Relaxed structures from a DFT study of Pd at the coincidence interface of Ru(0001) with Ti-terminated TiN(111)

They can include metastable forms and reference structures, such as a clean host or a free molecule. Learned potentials proposed many of the starting structures, and made any amorphous part.

A slab (N39PdRu96Ti52, net moment 8 μB), relaxed in r2SCAN with the first 42 atoms held:
188
Lattice="10.8172 0 0 -5.4086 9.368 0 0 0 33.02" pbc="T T F"
N 9.146 0.509 12.517
N 1.241 1.209 12.483
N 4.123 1.935 12.506
N 7.038 2.648 12.53
N -0.829 3.342 12.506
N 2.091 4.081 12.517
N 4.997 4.837 12.53
N -2.904 5.509 12.53
N 5.836 7.718 12.506
N -2.106 8.404 12.517
N 0.021 6.216 12.559
N 2.923 7.017 12.559
N 0.777 9.129 12.559
Ti 0.005 0.037 13.664
Ti 2.873 0.724 13.664
Ti 5.772 1.468 13.702
Ti 8.705 2.208 13.712
Ti 0.844 2.865 13.664
Ti 3.782 3.613 13.712
Ti 6.649 4.331 13.696
Ti -1.25 5.003 13.702
Ti 1.758 5.74 13.688
Ti 4.608 6.523 13.702
Ti -3.357 7.173 13.712
Ti -0.503 7.863 13.688
Ti 2.466 8.76 13.688
Ru 1.241 1.209 15.93
Ru 3.972 1.2 15.915
Ru 6.758 1.179 15.923
Ru 9.415 1.167 15.922
Ru 2.525 3.518 15.922
Ru 5.323 3.512 15.897
Ru -0.117 3.578 15.915
Ru 8.022 3.593 15.897
Ru 3.865 5.813 15.923
Ru 6.602 5.89 15.897
Ru -1.492 6.002 15.923
Ru 5.276 8.216 15.915
Ru -2.811 8.309 15.922
Ru 1.175 5.907 16.024
Ru 2.613 8.171 16.024
Ru -0.067 8.285 16.024
Pd 5.399 3.129 4.602
Ti 10.809 0.005 6.498
Ti 2.909 0.729 6.492
Ti 5.813 1.465 6.498
Ti 8.728 2.17 6.491
Ti 0.827 2.896 6.503
Ti 3.754 3.609 6.498
Ti 6.637 4.319 6.497
Ti -1.257 5.054 6.503
Ti 1.656 5.773 6.508
Ti 4.567 6.492 6.492
Ti -3.335 7.207 6.502
Ti -0.421 7.935 6.508
Ti 2.482 8.657 6.507
N 4.565 0.243 7.62
N 7.484 0.967 7.62
N -0.427 1.69 7.609
N 2.487 2.407 7.614
N 8.319 3.847 7.616
N 0.41 4.573 7.622
N 3.321 5.302 7.62
N 6.233 6.018 7.616
N -1.668 6.73 7.622
N 1.24 7.454 7.625
N 4.152 8.173 7.613
N -3.748 8.896 7.609
N 5.4 3.132 7.672
Ti 9.144 0.492 8.823
Ti 1.241 1.207 8.815
Ti 4.143 1.918 8.838
Ti 7.076 2.645 8.837
Ti -0.836 3.37 8.825
Ti 2.082 4.093 8.827
Ti 4.983 4.83 8.837
Ti -2.92 5.526 8.828
Ti -0.004 6.252 8.835
Ti 2.905 6.98 8.832
Ti 5.815 7.696 8.824
Ti -2.091 8.409 8.824
Ti 0.821 9.137 8.836
N 10.809 0.006 10.067
N 2.903 0.726 10.069
N 5.812 1.448 10.082
N 8.726 2.165 10.075
N 0.825 2.891 10.067
N 3.737 3.62 10.076
N 6.651 4.332 10.079
N -1.254 5.046 10.08
N 1.66 5.777 10.089
N 4.572 6.502 10.081
N -3.33 7.208 10.073
N -0.422 7.931 10.088
N 2.484 8.657 10.088
Ti 4.564 0.241 11.335
Ti 7.466 0.968 11.334
Ti -0.429 1.68 11.32
Ti 2.483 2.42 11.323
Ti 5.387 3.138 11.323
Ti 8.315 3.836 11.326
Ti 0.416 4.57 11.334
Ti 3.328 5.304 11.333
Ti 6.248 6.022 11.326
Ti -1.666 6.721 11.332
Ti 4.151 8.182 11.332
Ti -3.742 8.896 11.321
Ti 1.241 7.454 11.36
Ru -0.113 2.003 18.044
Ru 2.601 1.983 18.045
Ru 6.647 4.332 18.031
Ru -4.181 9.011 18.045
Ru 5.324 1.984 18.056
Ru 8.02 2.008 18.055
Ru 1.228 4.332 18.074
Ru 3.948 4.305 18.056
Ru -1.475 4.361 18.056
Ru 2.587 6.647 18.111
Ru -2.844 6.682 18.056
Ru -0.136 6.691 18.111
Ru 5.274 6.652 18.056
Ru -1.461 9.025 18.073
Ru 1.264 9.026 18.11
Ru 3.949 9.007 18.073
Ru 1.239 1.209 20.157
Ru 3.947 1.216 20.169
Ru 6.659 1.222 20.175
Ru 9.357 1.214 20.168
Ru 2.592 3.543 20.168
Ru 5.301 3.547 20.166
Ru -0.122 3.551 20.169
Ru 7.999 3.558 20.166
Ru -1.484 5.896 20.176
Ru 1.231 5.887 20.196
Ru 3.949 5.875 20.176
Ru 6.641 5.889 20.166
Ru -2.825 8.238 20.168
Ru -0.115 8.245 20.196
Ru 2.6 8.231 20.196
Ru 5.299 8.228 20.169
Ru -0.113 1.991 22.329
Ru 2.588 1.988 22.329
Ru 5.294 1.99 22.333
Ru 8.002 1.992 22.333
Ru -1.468 4.334 22.333
Ru 1.236 4.329 22.33
Ru 3.94 4.328 22.333
Ru 6.645 4.333 22.321
Ru -2.824 6.678 22.333
Ru -0.118 6.674 22.333
Ru 2.59 6.672 22.333
Ru 5.292 6.674 22.333
Ru -4.174 9.019 22.329
Ru -1.471 9.019 22.33
Ru 1.238 9.019 22.333
Ru 3.945 9.018 22.33
Ru 1.236 1.21 24.47
Ru 3.94 1.21 24.47
Ru 6.645 1.211 24.467
Ru 9.35 1.209 24.469
Ru -0.116 3.55 24.47
Ru 2.588 3.551 24.469
Ru 5.294 3.552 24.468
Ru 7.996 3.552 24.467
Ru -1.47 5.893 24.467
Ru 1.236 5.892 24.472
Ru 3.942 5.893 24.467
Ru 6.645 5.892 24.467
Ru -2.82 8.237 24.469
Ru -0.117 8.236 24.472
Ru 2.589 8.236 24.472
Ru 5.294 8.236 24.47
Ru -0.117 1.99 26.514
Ru 2.59 1.992 26.514
Ru 5.295 1.994 26.515
Ru 7.998 1.992 26.515
Ru -1.47 4.332 26.515
Ru 1.236 4.333 26.513
Ru 3.942 4.332 26.515
Ru 6.646 4.333 26.514
Ru -2.82 6.674 26.515
Ru -0.116 6.676 26.513
Ru 2.588 6.673 26.513
Ru 5.296 6.673 26.515
Ru -4.17 9.015 26.514
Ru -1.467 9.017 26.513
Ru 1.24 9.016 26.513
Ru 3.942 9.016 26.513

A slab (N39PdRu95Ti52, net moment 8.2 μB), relaxed in r2SCAN with the first 42 atoms held:
187
Lattice="10.8172 0 0 -5.4086 9.368 0 0 0 33.02" pbc="T T F"
N 9.146 0.509 12.517
N 1.241 1.209 12.483
N 4.123 1.935 12.506
N 7.038 2.648 12.53
N -0.829 3.342 12.506
N 2.091 4.081 12.517
N 4.997 4.837 12.53
N -2.904 5.509 12.53
N 5.836 7.718 12.506
N -2.106 8.404 12.517
N 0.021 6.216 12.559
N 2.923 7.017 12.559
N 0.777 9.129 12.559
Ti 0.005 0.037 13.664
Ti 2.873 0.724 13.664
Ti 5.772 1.468 13.702
Ti 8.705 2.208 13.712
Ti 0.844 2.865 13.664
Ti 3.782 3.613 13.712
Ti 6.649 4.331 13.696
Ti -1.25 5.003 13.702
Ti 1.758 5.74 13.688
Ti 4.608 6.523 13.702
Ti -3.357 7.173 13.712
Ti -0.503 7.863 13.688
Ti 2.466 8.76 13.688
Ru 1.241 1.209 15.93
Ru 3.972 1.2 15.915
Ru 6.758 1.179 15.923
Ru 9.415 1.167 15.922
Ru 2.525 3.518 15.922
Ru 5.323 3.512 15.897
Ru -0.117 3.578 15.915
Ru 8.022 3.593 15.897
Ru 3.865 5.813 15.923
Ru 6.602 5.89 15.897
Ru -1.492 6.002 15.923
Ru 5.276 8.216 15.915
Ru -2.811 8.309 15.922
Ru 1.175 5.907 16.024
Ru 2.613 8.171 16.024
Ru -0.067 8.285 16.024
Ti 10.809 0.005 6.503
Ti 2.908 0.729 6.503
Ti 5.818 1.448 6.503
Ti 8.728 2.169 6.502
Ti 0.822 2.892 6.503
Ti 3.737 3.613 6.502
Ti 6.649 4.332 6.5
Ti -1.256 5.053 6.503
Ti 1.656 5.774 6.507
Ti 4.568 6.492 6.503
Ti -3.335 7.213 6.502
Ti -0.422 7.935 6.507
Ti 2.487 8.654 6.507
N 4.569 0.247 7.622
N 7.478 0.968 7.622
N -0.425 1.689 7.617
N 2.49 2.412 7.617
N 5.4 3.132 7.618
N 8.313 3.849 7.618
N 0.409 4.572 7.622
N 3.322 5.296 7.622
N 6.236 6.013 7.618
N -1.669 6.731 7.622
N 1.241 7.454 7.625
N 4.152 8.175 7.622
N -3.75 8.894 7.617
Ti 9.142 0.491 8.828
Ti 1.241 1.209 8.821
Ti 4.154 1.928 8.83
Ti 7.062 2.649 8.828
Ti -0.838 3.372 8.83
Ti 2.078 4.093 8.828
Ti 4.987 4.816 8.828
Ti -2.917 5.53 8.828
Ti -0.003 6.252 8.837
Ti 2.905 6.978 8.837
Ti 5.816 7.695 8.83
Ti -2.088 8.41 8.828
Ti 0.822 9.133 8.837
N 10.809 0.006 10.069
N 2.907 0.728 10.069
N 5.812 1.45 10.081
N 8.722 2.166 10.074
N 0.824 2.892 10.069
N 3.738 3.619 10.075
N 6.649 4.332 10.078
N -1.254 5.047 10.081
N 1.66 5.777 10.089
N 4.573 6.498 10.081
N -3.329 7.209 10.074
N -0.421 7.93 10.089
N 2.484 8.656 10.089
Ti 4.563 0.242 11.334
Ti 7.467 0.97 11.333
Ti -0.428 1.68 11.323
Ti 2.484 2.419 11.323
Ti 5.387 3.138 11.325
Ti 8.314 3.835 11.324
Ti 0.416 4.57 11.335
Ti 3.329 5.304 11.332
Ti 6.247 6.022 11.325
Ti -1.666 6.72 11.333
Ti 4.151 8.182 11.335
Ti -3.742 8.895 11.323
Ti 1.241 7.454 11.361
Ru -0.113 2.002 18.044
Ru 2.602 1.983 18.044
Ru 6.647 4.332 18.04
Ru -4.181 9.01 18.044
Ru 5.325 1.984 18.053
Ru 8.02 2.008 18.054
Ru 1.228 4.332 18.074
Ru 3.949 4.305 18.055
Ru -1.476 4.36 18.053
Ru 2.589 6.646 18.112
Ru -2.844 6.682 18.054
Ru -0.137 6.69 18.113
Ru 5.275 6.651 18.054
Ru -1.46 9.025 18.073
Ru 1.264 9.028 18.112
Ru 3.948 9.007 18.073
Ru 1.239 1.209 20.155
Ru 3.949 1.215 20.168
Ru 6.66 1.222 20.185
Ru 9.356 1.213 20.167
Ru 2.592 3.544 20.167
Ru 5.301 3.547 20.168
Ru -0.122 3.552 20.168
Ru 8 3.558 20.168
Ru -1.483 5.896 20.185
Ru 1.231 5.887 20.195
Ru 3.949 5.875 20.185
Ru 6.641 5.889 20.168
Ru -2.823 8.237 20.167
Ru -0.115 8.244 20.195
Ru 2.6 8.231 20.195
Ru 5.298 8.227 20.168
Ru -0.114 1.992 22.327
Ru 2.589 1.988 22.326
Ru 5.29 1.991 22.333
Ru 8.006 1.993 22.333
Ru -1.467 4.33 22.333
Ru 1.236 4.329 22.326
Ru 3.939 4.324 22.333
Ru 6.646 4.333 22.33
Ru -2.826 6.681 22.333
Ru -0.12 6.673 22.335
Ru 2.592 6.671 22.336
Ru 5.295 6.676 22.333
Ru -4.174 9.017 22.326
Ru -1.47 9.02 22.326
Ru 1.238 9.021 22.335
Ru 3.946 9.018 22.326
Ru 5.304 3.559 24.447
Ru 7.986 3.557 24.448
Ru 6.646 5.88 24.448
Ru 1.236 1.21 24.458
Ru 3.937 1.205 24.47
Ru 6.646 1.217 24.472
Ru 9.354 1.203 24.47
Ru -0.11 3.551 24.47
Ru 2.581 3.55 24.469
Ru -1.475 5.891 24.472
Ru 1.237 5.893 24.467
Ru 3.947 5.889 24.472
Ru -2.816 8.242 24.469
Ru -0.115 8.235 24.467
Ru 2.589 8.235 24.467
Ru 5.291 8.241 24.47
Ru -0.109 1.988 26.509
Ru 2.583 1.987 26.51
Ru 5.273 1.969 26.514
Ru 8.02 1.967 26.514
Ru -1.437 4.324 26.514
Ru 1.236 4.335 26.507
Ru 3.911 4.324 26.514
Ru -2.811 6.706 26.514
Ru -0.112 6.679 26.513
Ru 2.584 6.674 26.512
Ru 5.287 6.704 26.514
Ru -4.17 9.023 26.509
Ru -1.463 9.016 26.508
Ru 1.239 9.012 26.512
Ru 3.94 9.014 26.507
Pd 6.646 4.333 26.7
